## iPrOH adsorbed on α-cristobalite SiO2(101) with 4.9 single silanols per nm², undissociated, 0.61 molecules/nm²
r2SCAN+rVV10 results
length of the shortest O-H···O H-bond, measured from the surface H atom to the acceptor: 1.75 angstrom
largest change in C-O bond length on adsorption: 0.017 angstrom
largest change in O-H bond length on adsorption: 0.017 angstrom

## CNH* dissociation into NH* and C* on Mo(321)
RPBE//rev-vdW-DF2 results
remark: not checked against measurements
ΔE<sub>rxn</sub> (species adsorbed separately): -0.73 eV

## Ca-doped polar orthorhombic ZrO<sub>2</sub> (Pca2₁) with Ca on 3.12% of cation sites and charge-compensating vacancies on 1.56% of O sites, (111)-oriented film, ε = +3% (biaxial), one Zr<sub>31</sub>CaO<sub>63</sub> special quasirandom structure, monodomain, x1 along the long cell axis, x3 along P referenced to fluorite
DFT-LDA results
remark: not checked against measurements
elastic stiffness C<sub>11</sub>: 290 GPa
elastic stiffness C<sub>22</sub>: 370 GPa
elastic stiffness C<sub>33</sub>: 374 GPa
elastic stiffness C<sub>23</sub>: 120 GPa
elastic stiffness C<sub>13</sub>: 90 GPa
elastic stiffness C<sub>12</sub>: 112 GPa

## silicon (Si), niobium substitutional (Nb<sub>Si</sub>), charge -1, spin 1, about Td symmetry, nucleus: Nb with 4 Si at 2.50 Å, part of the defect and with the most spin
PBEsol on HSE06 geometries results
remark: transition-metal guests' couplings missed their lab check; the orbital term is left out, and may be large
A<sub>dip</sub>(⁹³Nb) in the convention A∥ = A<sub>iso</sub> + 2A_dip: 0.00 MHz

## amorphous InGaZnO4 of low density (5.53 g/cm³), O atom (bonded to 1 In, 1 Ga and 1 Zn at 1.84 to 2.18 Å), defect-free, quenched sample 5
r2SCAN with semicore states results
remark: such values missed their lab check; a learned potential made the glass; the sign means little, as η is near 1
¹⁷O C_Q: -3.35 MHz

## m-hafnium oxide, arsenic atom occupying an oxygen lattice site (As<sub>O</sub>), ground-state configuration in each charge state
DD-r2SCAN results
remark: not checked against measurements
ΔV<sub>rel</sub> (q = -1, E<sub>F</sub> = E<sub>V</sub>): 7.0 Å^3
defect relaxation volume in charge state -1 at E<sub>F</sub> = E<sub>CBM</sub>: 5.8 Å^3
sensitivity of the defect formation energy to biaxial tensile strain in the (001) plane, charge state -1, electron chemical potential at the VBM: -406 meV/%
first derivative of the defect formation energy with respect to tensile strain, [100] uniaxial stress, q = -1, Fermi level pinned at the top of the valence band: -72 meV/%

## bare (0001)-oriented ruthenium surface, N atom (bonded to O, and to 3 Ru of the surface) of intact adsorbed NO, at a coverage of 0.99/nm²
r2SCAN on r2SCAN+rVV10 geometries results
N Bader charge (ground state): -0.19 e
Bader charge on N in the core-hole state, including the charge of the hole: -0.50 e
ΔN<sub>Bader</sub> of the adsorbate (core-hole state minus ground state, overestimates charge transfer): 1.06

## Si0.5Ge0.5(100), with OH on each dimer's Si and H on its Ge, on alternate sides of the row, reaction O-H* + SiMe3(NMe2) → O-SiMe3* + HNMe2 (SiMe3(NMe2) = (dimethylamino)trimethylsilane), 1.22 nm² cell, gas at 10 Pa
transition-state theory on optB88-vdW//r2SCAN+rVV10 results
remark: not checked against measurements; one random arrangement of the alloy
log10 of the rate coefficient for desorption of the gaseous product in s⁻¹ at 250 °C: 12.9